DFT results

Within HSE06-D3//r²SCAN+rVV10, HNMe2 adsorbed on bare monoclinic WO3(001) (associative (non-dissociative) adsorption at 0.92 nm⁻²) is found to have an E$_{ads}$ (negative for stable adsorption) of -1.44 eV.
Within harmonic transition-state theory on RPBE//rev-vdW-DF2, B2* → 2 B* on Co/Si-terminated CoSi(100) (remark: the surface itself rearranges; the saddle has no imaginary mode on a rigid slab) is found to have a log10 of the forward rate coefficient in s⁻¹ at 200 °C of -6.4, a log10 of the forward rate coefficient in s⁻¹ at 300 °C of -2.9 and a log10 of the forward rate coefficient in s⁻¹ at 400 °C of -0.5.
the gas-phase protolysis Ni(EtCp)2 + N2H4 → Ni(NH2NH)(EtCp) + EtCpH (EtCpH: 1-ethylcyclopentadiene) was studied in r²SCAN-D4//ωB97X-D3(BJ) (remark: the same calculation in ωB97M-V missed its lab check on activation energies), where its H(TS) − H(separated reactants) at 298 K on the triplet (S = 1) surface equals 104.1 kJ mol⁻¹.
a V_O–H complex near the o-Hf$_{0.5}$Zr$_{0.5}$O$_{2}$(100)/a-SiO$_{2}$ interface (located 1.8 Å inside the orthorhombic Hf$_{0.5}$Zr$_{0.5}$O$_{2}$ layer from interface 1) was studied in hybrid DFT (HSE06) (remark: one site in one model; the passivant doesn't stay bonded at the defect; a nearby site is lower; a lower state of another sort isn't counted; includes a wider rearrangement of the stack; its depth differs with its charge; this method missed its lab check), where its trap energy above the o-Hf$_{0.5}$Zr$_{0.5}$O$_{2}$ valence band maximum, +3/+1 transition equals 3.45 eV.
Within rev-vdW-DF2, the band of the antisymmetric C-H stretch of CH3 bonded to N (the 2nd highest in wavenumber of 3 such; 3 modes per cell) at the reacting site after the step Hf-O-H* + SiH(NMe2)3 → Hf-O-SiH(NMe2)2* + HNMe2 (earlier: HfCl4 binds at O-H and loses Cl as HCl, then H2O replaces the grafted group's Cl with OH, releasing HCl (three times)) on (101) surface of α-cristobalite SiO$_{2}$ with 4.9 Q³ silanols/nm² (A$_{cell}$ = 1.6 nm²) (remark: such values missed their lab check in r2SCAN+rVV10; the product may have lower forms) is found to have an intensity-weighted harmonic frequency ΣI_iω_i/ΣI_i of 2969 1/cm.
Within DD-PBE0 on HSE06 geometries, a W substitutional on In (WIn) in monoclinic GaInO$_{4}$Zn (P2/m, monoclinic) (Ga and Zn ordered in rows, charge +1, spin 1, on the In site with 6 O at a mean 2.19 Å, about C2h symmetry, nucleus: O with 1 Ga at 1.96 Å and 3 In at 2.19 to 2.23 Å, 3.94 Å from the atom with the most spin, mean of 4 alike) (remark: sensitive to the k-mesh) is found to have a ¹⁷O Fermi contact term of -2.62 MHz, a uniaxial hyperfine constant b of the oxygen-17 nucleus (A∥ = a + 2b) of -0.49 MHz, a nuclear quadrupole coupling constant of ¹⁷O of -1.38 MHz and a local spin population from Voronoi analysis of 0.004 electrons.
the polar Pca2₁ phase of Hf$_{0.5}$Zr$_{0.5}$O$_{2}$ with 6.25 cat.% Pr and compensating vacancies on 1.56% of O sites (stress-free, Hf$_{15}$Zr$_{15}$Pr$_{2}$O$_{63}$ SQS supercell, one configuration) was studied in hybrid DFT (HSE06) (remark: not checked against measurements), where its lattice constant a equals 5.286 Å, its lattice constant b equals 5.071 Å and its unit-cell dimension along the c axis equals 5.113 Å.
Within HSE06-D3(BJ)//r²SCAN+rVV10, the reaction O-H* + Y(MeCp)3 → O-Y(MeCp)2* + MeCpH (first ligand exchange) on hydroxylated α-Al$_{2}$O$_{3}$(0001), with 15.3 bridging OH per nm² (lateral cell size 1.37 nm²) (remark: not checked against measurements) is found to have a reaction energy from separated reactants to separated products of -0.26 eV, a reaction energy at the best site found, after byproduct desorption and relative to the separated reactants of -0.87 eV, an energy change on going from infinitely separated reactants to surface-bound products, before any desorb of -0.83 eV and an energy required to desorb the gaseous product of 0.57 eV.
Within rev-vdW-DF2, a 5-atom Bi cluster on bare Ge(100), with buckled dimers (p(2×2)) (lowest form found, unreacted with the surface) (remark: the same calculation in r2SCAN+rVV10 missed its lab check) is found to have a cohesive energy per atom of the adsorbed cluster, including its bonding to the surface, vs. free atoms (positive = bound) of 2.97 eV and a splitting energy into 3-atom + 2-atom adsorbed clusters of 0.03 eV.
a nearest-neighbor O_Te–O_Te pair on opposite sides of a free-standing 2H-MoTe$_{2}$ monolayer was studied in hybrid DFT (HSE06), where its thermodynamically stable charge state with the Fermi level at mid-gap equals 0.00 e, its most positive stable charge state equals 0.00 e and its lowest thermodynamically stable charge state equals -1 e.
Within r²SCAN+rVV10, the ligand transfer F* + SiHCl(CH3)2 → Cl* + SiHF(CH3)2, which hands Cl to a top Pb atom (originally bonded to 7 F) on (111)-oriented β-PbF$_{2}$ surface (A = 1.35 nm² per surface cell) (remark: not checked against measurements; may include a rearrangement of the surface; other bonds change too) is found to have a ΔE (most strongly bound state found → separated products) of 0.59 eV.
germanium Ge-Ge bond oxidation (aqueous, oxidizer H$_{2}$O$_{2}$, cluster model Ge(GeH$_{3}$)$_{3}$-GeH$_{3}$) (microsolvated by 3 additional waters, 1 mol/L etchant, concerted oxidation) was studied in ωB97M-V/C-PCM//B3LYP-D4 (remark: this method missed its lab check; the change with temperature is unreliable; ωB97M-V's barriers for Ge and SiGe are far above those from measured etch rates), where its log10 of the Eyring rate constant per bond (s⁻¹) at 80 °C and 1 M etchant equals -15.3.
An F atom (in F5W; bonded to W; F-W 1.83 Å; one of 2 alike) of reacted WF6 (split into F5W (on In and O) and F (on In)) on bare bixbyite In2O3(111) (coverage 0.56 per nm²) was studied in PBEsol ΔSCF on r²SCAN+rVV10 geometries (remark: not checked against measurements; other products may be lower; less sure, as electrons probably drifted into a level that the hole pulls down), where its E$_{B}$(F 1s) − E$_{B}$(F 1s, F bonded to W in WF$_{6}$ gas) equals -1.83 eV.
Within rev-vdW-DF2, a bilayer of GaSe-type Ga2SSe (Se-Ga-Ga-S from the bottom) on GaS in AbbA CbbC stacking (sites labeled bottom to top, uppercase for anions and lowercase for cations, strained to the same lattice parameter) (remark: not checked against measurements) is found to have a VBM energy with the top-side vacuum level set to zero of -6.179 eV and a CBM vs. vacuum (top surface) of -4.457 eV.
the reaction AlH2(Me-amd)* → AlH(Me-amd)* + H* on Co(0001) (Me-amd: N,N'-dimethylacetamidinate) was studied in rev-vdW-DF2 (remark: this method puts whole depositions too far uphill), where its reaction energy with each species adsorbed separately equals -0.75 eV.
Within PBEsol on HSE06 geometries, Si on Ge's site next to Y on Ge's site in α-quartz GeO2 (P3121) (charge 0, spin 1/2, about C1 symmetry, nucleus: Ge with 4 O at 1.70 to 1.77 Å, 4.04 Å from the atom with the most spin) (remark: a lower, rearranged state exists; the isotropic part lacks core polarization) is found to have an isotropic hyperfine coupling A$_{iso}$ of the ⁷³Ge nucleus of 4.15 MHz and a b(⁷³Ge) (hyperfine tensor with A∥ = a + 2b) of -0.13 MHz.